{"formula": "supported Pd_6 cluster on bare TiN(111), Ti-terminated", "case": "unreacted with the surface", "xc": "RPBE", "remark": "the same calculation in r2SCAN+rVV10 missed its lab check; a larger cell may hold a lower, longer shape; the slab's magnetism may be an artefact", "energy of the heaped or upright form less the flat-lying form [eV]": 2.34}
{"formula": "hydrogen substituting for oxygen (H_O) in a-InGaZnO4 at a low density of 5.53 g/cm³", "case": "site neighbors: 2 × In and 1 × Ga, 3-site mean, Fermi level: CBM, references: ½O2, ½H2", "xc": "HSE06", "remark": "a learned potential made the glass; not checked against measurements; some of its traps are shallow in r2SCAN, and may ionise in a larger cell", "formation energy (charge -1) [eV]": 3.74}
{"formula": "Ca6Ag16N", "sg": "Im-3m", "case": "r2SCAN structure", "xc": "HSE06 + Boltzmann transport with a constant relaxation time", "remark": "the same calculation in r2SCAN missed its lab check on Hall coefficients for a constant mean free path; the mean Hall coefficient's sign depends on the scattering that is assumed", "ordinary weak-field Hall coefficient at 295 K (negative if electron-like) [×10⁻¹⁰ m³/C]": 1.20}
{"formula": "Mo", "sg": "Im-3m", "case": "step edge parallel to [0-11] (vicinal tilt toward (100)) between (211) terraces, obtained from the unreconstructed stepped (311) surface with single-layer steps and 7.2 Å terraces", "xc": "PBEsol", "lowering of the step energy by relaxation (per period) [meV]": 66, "number of missing neighbours per period (within 3.25 Å, beyond the terraces')": 0.67, "step period [Å]": 4.42, "step height [Å]": 1.28}
{"formula": "the aqueous half-reaction [Co(NH3)5(H2O)]³⁺ + e⁻ ⇌ [Co(NH3)5(H2O)]²⁺", "xc": "ωB97M-V/SMD//B3LYP-D4 with no outer waters and a literature proton hydration energy", "remark": "this method missed its lab check; the method's mean absolute error on like measurements is 0.49 V", "standard reduction potential vs SHE [V]": 0.97}
{"formula": "neutral C atom interacting with a neutral Xe atom in vacuum", "case": "energies in the center-of-mass system, collision at zero impact parameter, lowest state found", "xc": "scalar-relativistic LDA", "remark": "not checked against measurements", "distance of closest approach (at 1 eV) [Å]": 1.772, "distance of closest approach (at 3 eV) [Å]": 1.630, "distance of closest approach (at 10 eV) [Å]": 1.414, "distance of closest approach (at 30 eV) [Å]": 1.186, "distance of closest approach (at 100 eV) [Å]": 0.912, "distance of closest approach (at 300 eV) [Å]": 0.658}
{"formula": "zinc blende InP", "sg": "F-43m", "case": "Ru_In center", "xc": "r²SCAN+rVV10", "remark": "the spin is unsure", "unpaired electrons (charge +1)": 0.0, "unpaired electrons (charge 0)": 1, "local moment on the Ru atom (charge 0, in its PAW sphere) [μB]": 0.49}
{"formula": "Rh in place of one Si atom 0.5 Å below the Si-terminated tetragonal MoSi2(112) surface", "xc": "BEEF-vdW on rescaled rev-vdW-DF2 geometries", "remark": "the same calculation in rev-vdW-DF2 missed its lab check on pure metals; metastable, as a structure with a displaced host atom lies lower", "substitution energy (Rh taken from solid Rh, Si returned to solid Si) [eV]": 0.01, "segregation energy (from the like site 4.4 Å deep, negative if this site is favored) [eV]": -2.36}
{"formula": "α-cristobalite SiO2(101) with a surface Si-H density of 4.9 nm⁻²", "case": "reaction Ru(tmm)(CO)3 → Ru(tmm)(CO)2* + CO (Ru(tmm)(CO)3 = tricarbonyl(trimethylenemethane)ruthenium), slab cell with a surface area of 1.63 nm²", "xc": "rev-vdW-DF2//r²SCAN+rVV10", "remark": "not checked against measurements", "reaction energy (from the separated reactants to the separated products) [eV]": 1.35}
{"formula": "monoclinic HfO2", "sg": "P21/c", "case": "Li on Hf's site, charge -1", "xc": "r2SCAN", "Bader charge of Hf (one atom 3.7 Å from the defect's centre) [e]": 2.61}
{"formula": "gas-phase dissociative electron attachment e⁻ + HfBr(NMe2) → Hf(NMe2) + Br⁻", "xc": "ωB97M-V//ωB97X-D3(BJ)", "remark": "not checked against measurements; the spin-orbit correction may lower a closed shell slightly too much", "thermochemical threshold energy at 0 K [eV]": 1.23}
{"formula": "pristine Cu(111)", "case": "ordered monolayer of the amine C8H19N (R-NH2 → RNH2*, R = octyl), molecular coverage 3.64 nm⁻², 1 per periodic cell", "xc": "rev-vdW-DF2", "remark": "this kind of calculation missed its lab check", "monolayer thickness (from the uncoated surface's top atom to the molecules', not counting H) [Å]": 8.3}
{"formula": "H2O on clean ZrN(100)", "case": "associative (non-dissociative) adsorption at 0.73 nm⁻²", "xc": "r²SCAN+rVV10", "remark": "the program warned about an electronic state", "net Bader charge on the adsorbate [e]": -0.05, "work function change on adsorption [eV]": 0.03}
{"formula": "gaseous TiI2", "case": "name: titanium diiodide", "xc": "ωB97M-V without VV10//ωB97X-D3(BJ)", "dipole moment [D]": 0.00}
{"formula": "amorphous mixed oxide of indium, gallium and zinc in the atomic proportions 1:3:2", "case": "H atom (neighbours Zn at 1.80 Å (which has 3 O); nearest O at 2.08 and 2.75 Å) with the most spin in its sphere at an O vacancy holding two H (charge +1; as two H on metals; the missing O was bonded to 1 In, 1 Ga and 2 Zn; nearest metals Ga at 1.7 Å, Zn at 1.9 Å, Zn at 2.3 Å, In at 2.8 Å and Zn at 3.5 Å)", "xc": "HSE06 on r²SCAN geometries", "remark": "a learned potential made the glass; this form is never the stable one in HSE06", "isotropic ¹H hyperfine coupling [MHz]": 1113, "principal ¹H hyperfine value (smallest in size) [MHz]": 1108, "principal ¹H hyperfine value (middle in size) [MHz]": 1114, "principal ¹H hyperfine value (largest in size) [MHz]": 1119}
{"formula": "BiAlO3 crystallized in a perovskite lattice", "case": "R3c symmetry, under stress-free conditions", "xc": "r²SCAN+rVV10", "remark": "not checked against measurements", "share of O in the valence band edge": 0.83, "share of Bi in the valence band edge": 0.17, "share of Bi in the conduction band edge": 0.69, "share of O in the conduction band edge": 0.31}
{"formula": "Si-N bond-breaking reaction in wet etching of silicon nitride (modeled as a SiF3-N(SiH3)2 cluster) by aqueous OH⁻ with N(CH3)4⁺", "case": "3 more waters included explicitly, 1 mol dm⁻³ etchant with its components already associated, proceeds associatively", "xc": "B3LYP-D4/C-PCM", "remark": "this method missed its lab check; ωB97M-V's Si-N barriers are far below those from measured etch rates", "Gibbs energy rise at 25 °C (between the two points that set ωB97M-V's barrier) [kJ/mol]": 86.9}
{"formula": "the reaction Rh(EtCp)(chd)* → Rh(chd)* + (EtCp)* on Rh(211)", "case": "chd: 1,3-cyclohexadiene", "xc": "harmonic transition-state theory on rev-vdW-DF2", "remark": "this method missed its lab check on barriers; DFT didn't follow the whole path; the saddle is mainly another motion than the bond's breaking", "log10 of the forward rate constant in s⁻¹ (200 °C)": 11.6, "log10 of the forward rate constant in s⁻¹ (300 °C)": 11.9, "log10 of the forward rate constant in s⁻¹ (400 °C)": 12.1, "log10 of the backward rate constant in s⁻¹ (300 °C, per site at unit coverages)": -2.0, "log10 of the reaction probability per collision from the gas (300 °C)": 0.0}
{"formula": "Al3 Hf2", "sg": "Fdd2", "case": "r2SCAN cell and atomic positions, with b > a > c", "xc": "r²SCAN + Boltzmann transport with a constant relaxation time", "remark": "this method missed its lab check on Hall coefficients for a constant mean free path", "ordinary weak-field Hall coefficient at 295 K (negative if electron-like) (field along a) [×10⁻¹⁰ m³/C]": 3.60, "ordinary weak-field Hall coefficient at 295 K (negative if electron-like) (field along b) [×10⁻¹⁰ m³/C]": 2.95, "ordinary weak-field Hall coefficient at 295 K (negative if electron-like) (field along c) [×10⁻¹⁰ m³/C]": 4.33, "ordinary weak-field Hall coefficient at 295 K (negative if electron-like) (averaged over directions) [×10⁻¹⁰ m³/C]": 3.63}
{"formula": "one Sr atom on free-standing graphene with a trivacancy", "xc": "RPBE on r²SCAN+rVV10 geometries", "remark": "the same calculation in r2SCAN+rVV10 missed its lab check; the saddle is unconfirmed", "energy relative to the free atom (at the transition state for passing through) [eV]": -0.30, "energy relative to an adatom on the pristine sheet (at the transition state for passing through) [eV]": 0.06}
{"formula": "amorphous mixed oxide of indium, gallium and zinc in the atomic proportions 1:1:2", "case": "O atom (bonded to 1 In and 2 Ga; 2.95 Å from the defect) at interstitial H (charge +1; as a hydroxyl; nearest metals Zn at 2.6 Å, In at 2.6 Å, In at 2.8 Å, Zn at 2.8 Å and Ga at 3.0 Å)", "xc": "r2SCAN", "remark": "such values missed their lab check; a learned potential made the glass", "quadrupole coupling C_Q of ¹⁷O [MHz]": 5.01, "field-gradient asymmetry η": 0.38}
{"formula": "Al adatom on free-standing monolayer 2H-MoTe2", "xc": "HSE06", "remark": "not checked against measurements", "binding energy of the free neutral atom to the sheet (positive if bound) [eV]": 1.34}
{"formula": "4H-SiC", "case": "C_i center, net spin moment: 0 μB for charge +2, 1 μB for charge +1", "xc": "HSE06", "remark": "such barriers missed their lab check, and real ones can be far lower", "Marcus capture barrier (electron capture at charge +2) [eV]": 1.20, "classical capture barrier from the configuration-coordinate curves (hole capture at charge +1) [eV]": 0.11, "Marcus capture barrier (hole capture at charge +1) [eV]": 0.10}
{"formula": "the gas-phase dissociative ionization e⁻ + VMe4 → VMe3 + CH3⁺ + 2 e⁻", "xc": "CCSD(T)//ωB97X-D3(BJ)", "remark": "not checked against measurements; some of this molecule's thresholds have a large triples correction", "thermochemical threshold energy at 0 K [eV]": 12.22}
{"formula": "Si(001)-2×1 with all other surface sites capped by H", "case": "band of the bend of GeH bonded to Ge and two Si (the higher in wavenumber of 2 such; one mode per cell) at the reacting site after the step H2O(g) → OH* + H* (at the two atoms of one dimer (bare Ge and bare Ge)), A_cell = 2.4 nm²", "xc": "PBEsol", "remark": "not checked against measurements; the product may have lower forms", "infrared intensity (per cell, field normal to the surface) [km/mol]": 0.0}
{"formula": "interfacial Sn at coincident Cu(111)/Ru(0001)", "case": "area per solute 0.72 nm², surface cell ratio 13:12, relative rotation 16.1°, residual Ru strain -2.7% / -2.7%", "xc": "r2SCAN", "remark": "this method missed its lab check; an idealized interface, with no sites tried inside the Ru; the conductor would break within itself first", "Rice-Wang change in the work of separation per solute atom (negative if embrittling) (solute on the Cu fracture surface) [eV]": -1.10, "change in the work of separation per area (solute on the Cu fracture surface) [J/m²]": -0.24}
{"formula": "gas-phase abstraction Mo(N(CH3)2)4 + H → Mo(CH3NCH2)(N(CH3)2)3 + H2", "xc": "ωB97M-V//ωB97X-D3(BJ)", "remark": "this method missed its lab check on transition metals' reaction enthalpies", "reaction enthalpy at 298 K [kJ/mol]": -130.8, "Gibbs energy of reaction at 100 °C and 1 bar [kJ/mol]": -140.1, "Gibbs energy of reaction at 200 °C and 1 bar [kJ/mol]": -143.2, "Gibbs energy of reaction at 300 °C and 1 bar [kJ/mol]": -146.4, "Gibbs energy of reaction at 400 °C and 1 bar [kJ/mol]": -149.8}
{"formula": "amorphous mixed oxide of indium, gallium and zinc in the atomic proportions 2:2:1", "case": "In atom (bonded to 5 O; 2.74 Å from the defect) at interstitial H (charge +1; as a hydroxyl; nearest metals Ga at 2.5 Å, In at 2.7 Å, Ga at 2.8 Å, Zn at 2.8 Å and In at 2.9 Å)", "xc": "HSE06 on r²SCAN geometries", "remark": "such values missed their lab check, which had only other elements; a learned potential made the glass; the sign means little, as η is near 1", "quadrupole coupling C_Q of ¹¹⁵In [MHz]": 280}
{"formula": "Hf1 O4 Si1", "sg": "I41/amd", "case": "V_Hf center, net spin moment: 1 μB for charge +1, 0 μB for charge 0", "xc": "HISS", "remark": "such values missed their lab check", "emission width at 0 K (electron capture at charge +1) [eV]": 0.66}
{"formula": "a-SiN:H with 20 at.% H (Si44N62H26 model)", "case": "one CH4 molecule", "xc": "transition-state theory on r²SCAN+rVV10", "remark": "not checked against measurements; the glass is a bond-switching model; uncertain by an order of magnitude or more; a real film may be far more permeable", "log10 of the permeability in mol/(m s Pa) (dilute gas, 25 °C, median over 5 cells)": -82.2, "log10 of the permeability in mol/(m s Pa) (dilute gas, 200 °C, median over 5 cells)": -57.7, "log10 of the permeability in mol/(m s Pa) (dilute gas, 400 °C, median over 5 cells)": -45.3}
{"formula": "the gas-phase ion-pair formation e⁻ + Ni(allyl)2 → Ni(allyl)⁺ + allyl⁻ + e⁻", "xc": "ωB97M-V//ωB97X-D3(BJ)", "remark": "not checked against measurements", "thermochemical threshold energy at 0 K [eV]": 9.50}
{"formula": "reaction 5 Al(C2H5)3(g) + TiI4(g) → TiAl(s) + 4 Al(C2H5)2I(g) + 7 C2H2(g) + 21/2 H2(g)", "xc": "ωB97M-V with measured sublimation enthalpies and rev-vdW-DF2's formation energy of the solid", "remark": "this method missed its lab check", "reaction enthalpy at 298 K [eV]": 17.11}